ZrHfSn in P4/nmm by HSE06 => calculated band gap 0.00 eV
La3ScS4 in Cmmm, on the lattice of La3YS4 by LDA => calculated band gap 0.00 eV